- B2 MgRh: SCAN (remark: doubtful: the average over energy may be far from the value at the Fermi level itself, and can even change the other way) density of states within about 0.2 eV of the Fermi energy 0.516 states/eV per atom
- WRuAl2 (Ama2), on the lattice of WRuIr2: vdW-DF-cx (remark: doubtful) density of states within about 0.2 eV of the Fermi energy 0.586 states/eV per atom